Calculated properties

r2SCAN gives Ni2PdSe4 [P-1] a nearest neighbours (Ni–Se) of 2.34 Å and a nearest neighbours (Pd–Se) of 2.54 Å.
r2SCAN predicts that V10Co [C2/m] has a nearest neighbours (V–V) of 2.47 Å and a nearest neighbours (V–Co) of 2.52 Å.
r2SCAN gives Cs3NaCd2F9 [P-3m1] a nearest neighbours (Cd–F) of 2.15 Å, a nearest neighbours (Na–F) of 2.31 Å and a nearest neighbours (Cs–F) of 3.11 Å.
r2SCAN predicts that ScMnRuAl [F-43m] has a nearest neighbours (Mn–Al) of 2.71 Å, a nearest neighbours (Sc–Mn) of 2.71 Å and a nearest neighbours (Sc–Ru) of 2.71 Å.